Simulation summary

## Ta2Co3Ni (R-3m, No. 166)
HSE results
remark: doubtful: the cell and its end members may not have kept one structure
energy of mixing from TaCo2 and TaNi2 in the Fd-3m structure: 248.3 meV/atom